Q: What does HSE06-D3(BJ)//r2SCAN+rVV10 with a ωB97M-V cluster correction give for the etch step (*O)3Si(NH2) + H2O(g) → (*O)3Si(OH) + NH3(g) (H2O replacing NH2) on NH$_{2}$-terminated α-cristobalite SiO$_{2}$(101) at 4.9 NH$_{2}$ nm⁻² (lateral cell size: 1.63 nm²) (remark: not checked against measurements; a better way to the gas may need less; the surface is metastable, as it has a lower form)?
A: The E$_{des}$ of the gaseous product is 0.26 eV.

Task: estimate the PBEsol ΔSCF on r2SCAN+rVV10 geometries result for a Co atom (in C7H5CoO2; bonded to 7 C) of reacted CoCp(CO)2 (turned into C7H7CoNO2 (with NH2 from the slab, on Hf)) on aminated (001)-oriented monoclinic HfO$_{2}$ with surface densities of 3.8 nm⁻² for bridging NH$_{2}$ and 3.8 nm⁻² for bridging OH (0.95 nm⁻² coverage) (remark: not checked against measurements; the surface is metastable, as it has a lower form; other products may be lower; less sure for a transition metal in a compound).
Answer: Co 2p3/2 chemical shift referenced to Co bonded to 7 C in gaseous cyclopentadienylcobalt dicarbonyl -2.40 eV